Computed values

With DFT (r2SCAN), we obtain for the (001) facet of Cu2SrSiS4 [I-42m] (a half-occupied layer of Cu termination above 2 S) an outer atoms move out from slab middle (Cu) of -0.87 Å.

With DFT (r2SCAN), we obtain for the (111) surface of Fe3Ge [Pm-3m] (ending in Fe3Ge over Fe3Ge) a moment within spheres of topmost atoms (Fe) of 2.86 μB.